Computed values

Al1 Ir2 Si1 Sr2 (P4mm, tetragonal)
functional: HSE12
density of states within about 0.2 eV of the Fermi level: 0.408 states/eV per atom
shear modulus (Hill average): 40.69 GPa
Young's modulus (Hill average): 94.10 GPa
elastic constant C11: 181.9 GPa
elastic constant C12: 45.71 GPa
elastic constant C13: 20.31 GPa

Mo1 Si4 Ti1 Zr2 (Pm, monoclinic)
functional: HSE06
remark: doubtful: it includes the strain energy of another functional's geometry
energy of formation: -0.72 eV per atom